Computed values

Task: estimate the HSE06+D3(BJ) result for a neutral Au interstitial in AuSe6Br2 (P-1) (27-atom cell, from the pure elements) (remark: doubtful: it includes the strain energy of another functional's geometry).
Answer: formation enthalpy 0.6 eV

Q: What does N12 give for a neutral Au(Ni) center (5-fold site) in Ca2AuNi3Ge4 (P-4m2, tetragonal) (30 atoms per supercell)?
A: The DOS within ~0.4 eV of EF is 0.496 states/eV per atom.